formula  symmetry  system  functional  remark  electron affinity [eV]
ordered Cd<sub>0.2</sub>Zn<sub>0.8</sub>O  I-4  (1 0 0) surface plane, 3.7 Å thick layer  r2SCAN+D4  -  4.8
ordered CdS<sub>0.2</sub>Te<sub>0.8</sub>  Imm2  (1 0 0) surface plane, 6.7 Å thick layer  HSE06  -  3.6
Mo1 S1 Te1  -  W-for-Mo substitution (8-fold site) in a sheet, 1 of 12 replaced  HISS  -  3.9
F1 Lu1 O3 Se1  P2<sub>1</sub>/m  (0 1 0) surface plane, 3.4 Å thick layer  PBEsol  -  2.6
In6 P1 Sb5  C2  (1 0 0) surface plane, 20.4 Å thick layer  LDA  -  4.4
Cd2 Mg1 S1 Se2  P3m1  (11-20) surface plane, 7.8 Å thick layer  HSE06  -  3.8
ordered Hf<sub>0.5</sub>Zr<sub>0.5</sub>SSe  P2<sub>1</sub>/m  two-dimensional structure, 4-layer stack  r2SCAN+D3(BJ)-ATM  doubtful: the k-points may have missed a band edge, or a crossing of bands  5.2
LiTlSe2  I-42d  (110) surface, 10.5 Å film  LDA  -  4.8
Ba2 O2 Se1 Te1 Zn2  P3m1  (11-20) surface plane, 10.5 Å thick layer  HSE06  -  1.8
Ba1 Co1 F6  R-3m  (11-20) surface plane, 7.3 Å thick layer  r2SCAN+rVV10  -  7.8
scandium aluminate (ScAlO<sub>3</sub>)  -  (010) slab, approximately 8 Å thick, indexed in the ordered unit cell, with In on the outermost Sc sites  LDA  -  4.5
SrCO3  Ama2  (110) surface, 5.4 Å film  r2SCAN+D4  -  1.7